DFT results

crystal, case, method, remark, result
elementary step *SiH3Cl → *SiH2Cl + *H on Si-terminated C54-TiSi2(111) in the presence of 3.7 preadsorbed N(CH3)2 per nm², 1.36 nm² cell, harmonic transition-state theory on optB88-vdW//rev-vdW-DF2, "the same calculation in rev-vdW-DF2 missed its lab check on clean surfaces' barriers; the layer rearranges into a higher form than its reference, and a lower one may exist; no saddle, as the path falls straight to the products", "log10 of the backward rate constant in s⁻¹ (300 °C, per site at unit coverages) 8.4"
Si-Si bond-cleavage reaction of Si(NH2)3-SiH3 with HF2⁻ in aqueous medium (Si-rich silicon nitride cluster model), "3 further explicit waters, etchant at 1 mol/L, associative path", PBE0-D3(BJ)/SMD//B3LYP-D4, this method missed its lab check, "Gibbs energy of the third intermediate relative to the separated reactants (with the bond broken and a new group on the center, 25 °C) -27.8 kJ/mol; Gibbs energy of the fourth transition state relative to the separated reactants (H transfer, 25 °C) -2.5 kJ/mol; Gibbs energy of the product complex relative to the separated reactants (25 °C) -106.2 kJ/mol"